r²SCAN+rVV10 run on amorphous SiO2 structure of typical density obtained via bond-switching moves, one He atom (remark: this method missed its lab check on average over such films; the glass is a bond-switching model) finished: median activation energy of permeability for 5 model cells (peak of the lowest-barrier path across the glass, gas-phase reference) = 0.09 eV, activation energy for permeation with ZPE correction (peak of the most favourable route through the glass, measured from the free gas, median across 5 cells) = 0.13 eV, migration barrier from the lowest-energy site to the highest saddle point on the most favorable path through the glass, median across 5 simulation cells = 0.13 eV, median ZPE-corrected diffusion barrier over 5 cells, from the most stable site to the highest point of the easiest path through the amorphous network = 0.15 eV
r²SCAN+rVV10 run on OSG network (SiCOH) of composition Si27C18O45H54 with 1.5 silicon atoms per CH3 group, one He atom, single-cell bottleneck, center-to-nearest-atom distance 2.26 Å in the pristine glass, closest approach 2.45 Å between He and H (remark: not checked against measurements; the glass is a bond-switching model; what the saddle joins is unconfirmed; the barrier is only a lower bound for its path) finished: overall permeation barrier along the optimal minimum-energy path (MEP) through the glass, referenced to the isolated gas species = 0.03 eV, diffusion activation energy ED (maximum along the most favourable pathway through the glass, measured from the most stable site) = 0.05 eV, ZPE correction to the permeation barrier = 0.02 eV